DFT results

With r2SCAN, we obtain for the (0001) surface of Fr3As in P63/mmc (5.7 Å film) a surface energy σ of 0.15 J/m².

Calculations on the (112̄0) surface of KInSbH in R3m, #160 (13.6 Å film) with r2SCAN+D3(BJ) yield a surface energy σ of 0.49 J/m².

With PET-OMat-S (machine-learned potential), we obtain for the (110) surface of Ru₂PtNiAl₄ in P4/mmm, #123 (8.5 Å film) a surface energy σ of 1.77 J/m².

With HSE06, we obtain for the (010) surface of Y₆N₅F in C2/m, #12 (15.5 Å film) (remark: doubtful: it includes the strain energy of another functional's geometry) a surface energy σ of 2.52 J/m².

With r2SCAN, we obtain for the (100) surface of AgCuHgSiS₄ in I4̄, #82 (5.5 Å film) a surface energy σ of 0.55 J/m².

With PBEsol, we obtain for the (001) surface of YNi₄P₂ in P4₂/mnm, #136 (8.9 Å film) a surface energy σ of 2.03 J/m².

With r2SCAN, we obtain for the (112̄0) surface of BeZnS₂ in Cm, #8 (3.6 Å film) a surface energy σ of 0.39 J/m².

Calculations on the (100) surface of AgCuTeO in P4/nmm, #129 (5.6 Å film) with r2SCAN yield a surface energy σ of 0.44 J/m².

Calculations on the (112̄0) surface of BaPtZn in P6₃/mmc, #194 (8.8 Å film) with PBEsol yield a surface energy σ of 0.78 J/m².

Calculations on the (110) surface of Zr₅Zn₄Ga in P4/mmm, #123 (8.7 Å film) with PBEsol yield a surface energy σ of 1.74 J/m².

With MACE-MPA-0 (machine-learned potential), we obtain for the (001) surface of Sc2MoO6 in P42/mnm (4.6 Å film) a surface energy σ of 1.47 J/m².

Calculations on the (110) surface of WVO₄ in I4₁md, #109 (4.7 Å film) with r2SCAN yield a surface energy σ of 1.20 J/m².

With PBEsol, we obtain for the (112̄0) surface of Y₂NO in R3̄m, #166 (10.2 Å film) a surface energy σ of 2.09 J/m².

With EAM (force field), we obtain for the (110) surface of Co₂PtNi₂ in I4/mmm, #139 (7.3 Å film) a surface energy σ of 2.23 J/m².

With PET-OMat-S (machine-learned potential), we obtain for the (111) surface of RhNi₃ in Pm3̄m, #221 (8.2 Å film) a surface energy σ of 1.88 J/m².

Calculations on the (110) surface of Y₃PdCu₂ in P4/mmm, #123 (7.3 Å film) with r2SCAN+rVV10 yield a surface energy σ of 1.34 J/m².